| Formula | Space group | System | Theory | Palladium vacancy energy E_vac with the random-phase approximation (RPA) correction [eV] |
|---|---|---|---|---|
| Heusler ScPd2Al | Fm-3m | neutral Pd vacancy | r²SCAN with the RPA's correction | 1.69 |